DFT results

| Crystal | Space group | System | Theory | Remark | Result |
|---|---|---|---|---|---|
| PZT 50/50 | R3m, no. 160 | substitutional Mo on the Pb site, at the 3a Wyckoff position with 9 O nearest neighbours, average distance 2.77 Å | r2SCAN with HSE06 band edges | a lower state may be missing; the carriers may be the host's own; a charge may not be stable | lower limit of the stable charge states -4 e |
| diamond cubic silicon | - | substitutional Fe, charge +1, spin 3/2, about Cs symmetry, nucleus: Si with 4 Si at 2.35 to 2.38 Å, 3.92 Å from the atom with the most spin | r2SCAN on HSE06 geometries | not fully relaxed; another electronic state than HSE06's; may be spin-contaminated; sensitive to the k-mesh; the isotropic part lacks core polarization | Fermi-contact hyperfine coupling a for silicon-29 -6.26 MHz; anisotropic ²⁹Si hyperfine constant b (A∥ = a + 2b) -1.23 MHz |
| a-InGaZnO4 model prepared by cooling at 3 K/ps | - | O atom (bonded to 1 In and 2 Ga; 3.60 Å from the defect) at an O vacancy (charge 0; the missing O was bonded to 2 Ga and 1 Zn; nearest metals Ga at 1.4 Å, Zn at 1.4 Å, Ga at 2.1 Å, Zn at 3.5 Å and Zn at 3.6 Å) | DFT (r2SCAN) | not checked against measurements; a learned potential made the glass; with the core hole its sign may differ | initial-state chemical shift of the O 1s binding energy from its mean in the defect-free film -0.06 eV; initial-state chemical shift of the O 1s XPS binding energy from the same atom's defect-free value -0.17 eV |
| Al + Sc system (two neutral atoms in free space) | - | lowest-lying state found, unrestricted orbitals | scalar-relativistic CCSD(T) | unlike r2SCAN's | N_α − N_β at R = 1.1 Å 0.00; N_α − N_β at R = 1.8 Å 0.00 |
| clean W(110) | - | ordered monolayer of the carboxylic acid C13H26O2 (R-COOH → RCOO* + ½ H2, R = dodecyl), surface density 4.04 molecules per nm², 2 in each cell | rev-vdW-DF2 | this kind of calculation missed its lab check; such changes were mostly too negative | Φ_coated − Φ_uncoated -2.06 eV |
| atomic F adsorbed on bare bixbyite In2O3(111) | - | areal density of adsorbates: 0.56 nm⁻² | HSE06-D3//r2SCAN+rVV10 | not checked against measurements | binding energy to the surface (negative if bound) -2.56 eV; E_ads (vs. ½ F2) -1.78 eV |
| cleavage of free CH3I⁺ into CH2I and H with the charge retained on the H fragment | - | - | ωB97M-V//ωB97X-D3(BJ) | not checked against measurements | E_diss at 0 K 8.44 eV |
| surface-hydroxylated m-HfO2(-111) (2.3 OH_t and 2.3 OH_br per nm²) | - | surface Hf atom (bonded to 7 O; 1.9 Å below the adsorbate-free surface's top heavy atom) beside reacted F2 (split into 2 × F (on Hf)), adsorbed at an areal density of 0.76/nm² | r2SCAN on r2SCAN+rVV10 geometries | other products may be lower | ground-state Bader charge of Hf 2.63 e; Hf Bader charge (core-hole state, incl. hole charge) 2.79 e |
| an isolated pair of neutral Cl and Rb atoms | - | lowest electronic state found | scalar-relativistic r2SCAN | - | relative energy E_rel of the second-lowest vs. the lowest electronic configuration found at 1.1 Å 0.73 eV; relative energy E_rel of the second-lowest vs. the lowest electronic configuration found at 1.2 Å 0.05 eV; relative energy E_rel of the second-lowest vs. the lowest electronic configuration found at 1.3 Å 0.43 eV; relative energy E_rel of the second-lowest vs. the lowest electronic configuration found at 1.6 Å 0.81 eV |
| protonolysis reaction MoF6 + CH3CH(CH3)OH → Mo(CH3CH(CH3)O)F5 + HF in the gas phase | - | - | transition-state theory with Eckart tunneling on PBE0-D3(BJ)//ωB97X-D3(BJ) | the same calculation in ωB97M-V missed its lab check on rates | log10 rate constant (cm3 molecule-1 s-1, 100 °C, high-P limit) -20.9; log10 rate constant (cm3 molecule-1 s-1, 200 °C, high-P limit) -19.8; log10 rate constant (cm3 molecule-1 s-1, 300 °C, high-P limit) -19.0; log10 rate constant (cm3 molecule-1 s-1, 400 °C, high-P limit) -18.4 |
| gaseous SnH2(NMe2)⁺ | - | singlet, cation of: (dimethylamido)dihydridotin | ωB97X-D3(BJ) | - | ZPE correction 2.635 eV |
| an O vacancy near the interface of monoclinic HfO2(001) on amorphous SiO2 | - | 0.7 Å into the monoclinic HfO2 from interface 1, total charge +2, reaction: H in the O vacancy + H on a nearby anion → the vacancy + H2 | HSE06 + transition-state theory with a kT/h prefactor | one path at one site in one model; not checked against measurements | log10 of the ZPE-corrected forward rate constant in s⁻¹ at 125 °C 1.7; log10 of the ZPE-corrected forward rate constant in s⁻¹ at 400 °C 6.5; log10 of the ZPE-corrected reverse rate constant in s⁻¹ at 125 °C 9.0; log10 of the ZPE-corrected reverse rate constant in s⁻¹ at 400 °C 10.9 |